Calculated properties

r²SCAN gives BaSr2O3 in No. 164 a mean electron mass of 0.55 electron masses.